Calculated properties

hydroxylated monoclinic HfO2(001), with 7.6 bridging OH per nm², reaction O-H* + Zr(NMe2)4 → O-Zr(NMe2)3* + HNMe2 (first ligand exchange), 1.06 nm² cell
functional: r²SCAN+rVV10
remark: crowded by its periodic images
zero-point correction to the adsorption energy before reaction: 0.01 eV